Computed values

A-La2O3, oxygen-site vacancy next to zirconium replacing lanthanum, charge +2, spin 1/2, on the O site with 4 La at a mean 2.39 Å, about C3v symmetry, nucleus: La with 6 O at 2.36 to 2.65 Å, with the most spin, mean of 3 alike by DD-PBE0 on HSE06 geometries (remark: hardly checked against measurements for such a metal; the orbital term is left out, and may be large; the isotropic part lacks core polarization) → isotropic ¹³⁹La hyperfine coupling a 233 MHz, axial ¹³⁹La hyperfine coupling b (A∥ = a + 2b) 25.7 MHz